First-principles data

Crystal  Symmetry  Case  Functional  Remark  Result
Cd2SnGeO6  R3  -  SevenNet-l3i5 (machine-learned potential)  without LO-TO splitting  top zone-centre optical mode 610 cm-1
Cs3As5O9  P31m  -  r²SCAN  -  me* 0.61 mₑ
In2Al3NAs4  R3m  -  PET-OMAD-S (machine-learned potential)  without LO-TO splitting  top zone-centre optical mode 690 cm-1
Ag2BiAsSnS6  P312  -  LDA  -  near-Fermi-level density of states (DOS, window half-width ≈ 0.4 eV) 0.122 states/eV per atom
h-boron nitride  -  -0.75% (0001) biaxial strain  GFN1-xTB (tight binding)  -  strain energy Es 3.584 meV per atom; average in-plane stress (σxx + σyy)/2 (tensile > 0) -8.460 GPa
MoCoB  Pnma  (010) biaxial strain, ε∥ = +1%, ε⊥ = 0  LAK  -  near-Fermi-level density of states (DOS, window half-width ≈ 0.4 eV) 0.480 states/eV per atom
Ti3Hf3N8  Imm2  -  PET-OMAD-S (machine-learned potential)  without LO-TO splitting  top zone-centre optical mode 828 cm-1
InTaO2  R-3m  under an applied pressure of 15 GPa  GGA-PBE  doubtful  mean carrier speed at the Fermi energy 6.886 10⁵ m/s
GeO  Cmce  -  rev-vdW-DF2  -  volume per atom 15 Å3/atom
Al2MoO6  P4_2/mnm  -  r²SCAN  -  mh* (harmonic average over directions) 1.718 mₑ; G_VRH 136.0 GPa; E_VRH 341.8 GPa; stiffness matrix element C11 321.6 GPa; stiffness matrix element C12 199.0 GPa
Hf3Zr  Pmm2  -1.2% biaxial strain in the (010) plane  GGA-PBEsol  -  near-Fermi-level density of states (DOS, window half-width ≈ 0.2 eV) 0.848 states/eV per atom; mean carrier speed at the Fermi energy 3.136 10⁵ m/s; strain energy Es 4.051 meV per atom; average in-plane stress (σxx + σyy)/2 (tensile > 0) -2.440 GPa
MgMnSe2  P-3m1  -  SCAN  not the ground state  me* 0.69 mₑ
Bi2TeSe  P3m1  uniaxial [1-100] strain of -3%  PBE+D3(BJ)  -  mean ε_trans 1.093 %
YAlN2  R3m  -  PET-OMat-S (machine-learned potential)  -  G_VRH 42.85 GPa; E_VRH 115.6 GPa; stiffness matrix element C11 197.9 GPa; stiffness matrix element C12 75.17 GPa; stiffness matrix element C13 83.85 GPa; stiffness matrix element C33 282.0 GPa
YAlO3  R-3c  -  LDA  -  relative total energy (Pm-3m phase taken as zero) -100.5 meV per atom
Ga7P6As  Cm  -  GGA-PBE  doubtful  me* 0.30 mₑ